DFT results

Within HISS, H interstitial near the o-HfO2(100)/a-SiO2 interface (0.7 Å into the amorphous SiO2 from interface 1, bonded to 1 O at charge +1, bonded to 1 Si at charge -1) (remark: one site in one model; the same calculation in HSE06 missed its lab check) is found to have an effective correlation energy U (charge 0) of -6.41 eV.